{"formula": "FrPu2F8", "sg": "C2/m, monoclinic", "xc": "r²SCAN", "magnetization M [μB/atom]": 0.82}
{"formula": "CaYZn", "sg": "I4mm, tetragonal", "xc": "r²SCAN", "CIELAB lightness L*": 80, "CIELAB a*": -5, "colour coordinate b*": 5, "CIELAB chroma C*": 7}
{"formula": "CaB8O11(OH)4", "sg": "P2_1, monoclinic", "xc": "r²SCAN", "bulk modulus B [GPa]": 36}
{"formula": "Y2NiPtSi4", "sg": "Amm2", "xc": "r²SCAN", "volume [A^3/atom]": 17.1}